Simulation summary

Formula, Space group, Theory, Result
CuAg4Ga7, P-3m1, DFT-r2SCAN, states at the Fermi level 0.27 per eV per atom
Ba2PuS6, P42/nmc, DFT-HSE06, calculated least direct gap 1.64 eV
AlHgICl4, #12, r2SCAN+rVV10, field gradient Vzz (Al) 2.05 ×10²¹ V/m²; field gradient's asymmetry (Al) 0.99; quadrupole coupling size (Al) 7.27 MHz; highest NQR line (Al) 1.92 MHz; field gradient Vzz (I) 65.7 ×10²¹ V/m²; field gradient's asymmetry (I) 0.80
Rh5Ca2Ge4, #69, DFT-r2SCAN, colour CIELAB (L*) 77; colour CIELAB (a*) 1; colour CIELAB (b*) 8; colour CIELAB (C*) 8